First-principles data

Compound; Space group; Theory; Result
Ac-Pt-Cu compound Ac3Pt7Cu2; R-3m; DFT (r2SCAN); red-green coordinate a* minus yellow-blue coordinate b* -5.8
magnesium zinc sulfide (MgZnS2); P-4m2; hybrid DFT (HSE06); cell volume per atom 21.4 Å^3/atom